Computed values

formula; space group; functional; shear modulus [GPa]; Young's modulus [GPa]
tetragonal Cu3Ga3Se8Si; P-4; DFT-r2SCAN; 30; 78
LaIr2Ge2; P4/nmm; DFT-r2SCAN; 58; 156